Formula, Space group, System, Method, Remark, Result
diffusion of the pair of substitutional P and a vacancy on Rh sites along the Σ3 (111)[1-10] symmetric tilt grain boundary in CsCl-type RhAl, -, -, RPBE, not checked against measurements, "Em along [1-10] 1.55 eV; Em along [11-2] 1.55 eV; lowest-direction migration energy relative to bulk -1.54 eV; migration barrier in the easiest direction minus the bulk's, plus the segregation energy -3.56 eV"
Ti2AlN, P63/mmc, "Ta migration by the vacancy mechanism, on Al's site, paired with a vacancy of Al", PBEsol on r2SCAN geometries, not checked against measurements; activation energies built on it missed their lab check, barrier to migration parallel to the (001) plane 0.91 eV; energy of the highest solute–vacancy exchange transition state above the lowest-energy solute–vacancy pair 0.86 eV
orthorhombic IrSi, "Pnma, no. 62", "Cr diffusion via vacancies, Ir-site species + V_Ir pair, cell setting with b < a < c", PBEsol on r2SCAN geometries, not checked against measurements; activation energies built on it missed their lab check, Em along [010] 3.13 eV; upper-bound activation energy for migration in three dimensions 3.25 eV; energy of the highest solute–vacancy exchange transition state above the lowest-energy solute–vacancy pair 3.25 eV
trigonal NTa2, "P-31m, no. 162", "Sb diffusion via vacancies, substitutional on the Ta site, paired with V_Ta", optB86b-vdW on r2SCAN geometries, not checked against measurements; activation energies built on it missed their lab check, barrier to migration parallel to the (001) plane 4.20 eV; upper-bound activation energy for migration in three dimensions 4.38 eV; energy of the highest solute–vacancy exchange transition state above the lowest-energy solute–vacancy pair 3.98 eV
hexagonal Re, "P63/mmc, no. 194", "Sn diffusion via vacancies, substitutional on the Re site, paired with V_Re", RPBE on r2SCAN geometries, not checked against measurements, barrier to migration parallel to the (001) plane 1.89 eV; upper-bound activation energy for migration in three dimensions 1.93 eV; energy of the highest solute–vacancy exchange transition state above the lowest-energy solute–vacancy pair 0.95 eV; solute–vacancy binding energy (positive = attractive) 0.54 eV
hexagonal GeO2, -, "diffusion of the S_O-V_O complex, path: the lowest for long-range travel along one line, charge +2", GGA-PBEsol, not checked against measurements, migration barrier 2.73 eV
hexagonal B2Ta, "P6/mmm, no. 191", "Hf diffusion via vacancies, substitutional on the Ta site, paired with V_Ta", PBEsol on r2SCAN geometries, not checked against measurements; activation energies built on it missed their lab check, barrier to migration parallel to the (001) plane 6.65 eV; upper-bound activation energy for migration in three dimensions 9.53 eV; energy of the highest solute–vacancy exchange transition state above the lowest-energy solute–vacancy pair 6.65 eV
Ni2Al3, P-3m1, "Sb migration by the vacancy mechanism, starting from Sb on Ni's site and a vacancy of Ni, whose lowest pair has Sb moved to Al's site", PBEsol on r2SCAN geometries, not checked against measurements; an upper bound; activation energies built on it missed their lab check, barrier to migration parallel to the (001) plane 2.67 eV; upper-bound activation energy for migration in three dimensions 2.85 eV; energy of the highest solute–vacancy exchange transition state above the lowest-energy solute–vacancy pair 2.20 eV
cubic AlNi, "Pm-3m, no. 221", "Ca diffusion via vacancies, substitutional on the Al site, paired with V_Al", RPBE on r2SCAN geometries, not checked against measurements; activation energies built on it missed their lab check, migration energy for three-dimensional diffusion 2.08 eV; energy of the highest solute–vacancy exchange transition state above the lowest-energy solute–vacancy pair 2.08 eV
diffusion of the pair of substitutional Ta and a vacancy on Ti sites in bulk C54 TiSi2, -, -, r²SCAN, not checked against measurements, migration energy 5.08 eV
hexagonal Hf, "P63/mmc, no. 194", Si hopping between interstitial positions, optB86b-vdW on r2SCAN geometries, not checked against measurements; activation energies built on it missed their lab check, barrier to migration parallel to the (001) plane 0.86 eV; migration energy for three-dimensional diffusion 1.28 eV
Ta2C, P-3m1, Ir migration by the interstitial mechanism, RPBE on r2SCAN geometries, not checked against measurements, barrier to migration parallel to the (001) plane 3.45 eV; upper-bound activation energy for migration in three dimensions 3.60 eV; highest saddle-point energy along the Ir diffusion path relative to bulk Ir 8.54 eV
diffusion of the interstitial O along the coincidence interface of Al-terminated θ-CuAl2(001) with two sheets of graphene, -, "matched at 3:20 surface cells, rotated by 15°, graphene strained by 3.5% and -0.4%", RPBE+D4, the same calculation in r2SCAN missed its lab check; an idealized interface; its electronic state is unsure; its dispersion energy is unsure, "Em along [010] 1.64 eV; Em along [-100] 1.64 eV; lowest-direction migration energy relative to bulk 0.33 eV; migration barrier in the easiest direction minus the bulk's, plus the segregation energy -0.31 eV"
cubic CTa, "Fm-3m, no. 225", Fe hopping between interstitial positions, RPBE on r2SCAN geometries, not checked against measurements, migration energy for three-dimensional diffusion 2.00 eV; highest saddle-point energy along the Fe diffusion path relative to bulk Fe 7.21 eV
RhSi, Pnma, "Ir migration by the vacancy mechanism, on Rh's site, paired with a vacancy of Rh, axes b < a < c", PBEsol on r2SCAN geometries, not checked against measurements; activation energies built on it missed their lab check, Em along [100] 3.00 eV; upper estimate of the hopping barrier for two-dimensional migration within the (001) plane 3.30 eV; upper-bound activation energy for migration in three dimensions 3.76 eV; energy of the highest solute–vacancy exchange transition state above the lowest-energy solute–vacancy pair 3.00 eV
orthorhombic NiSi, "Pnma, no. 62", "La diffusion via vacancies, Si-site species + V_Si pair, cell setting with b < a < c", r²SCAN, not checked against measurements; an upper bound; activation energies built on it missed their lab check, Em along [010] 1.61 eV; upper estimate of the hopping barrier for two-dimensional migration within the (001) plane 2.33 eV; upper-bound activation energy for migration in three dimensions 2.51 eV